Simulation summary

PBEsol run on NiSeTe (space group P2_13, #198), at 7.5 GPa finished: V/N = 17.5 Å³ per atom
HSE06 run on wolframite-type gallium orthotantalate (space group P2/c, #13) finished: V/N = 10.6 Å³ per atom